First-principles data

At the r²SCAN level, tetragonal ZrNbN2 (P4/mmm) (-2% uniaxial strain parallel to [110]) shows a density of states within about 0.2 eV of the Fermi level of 0.424 states/eV per atom, an energy relative to the unstrained cell of 8.773 meV/atom and a uniaxial stress, positive in tension of -12.82 GPa.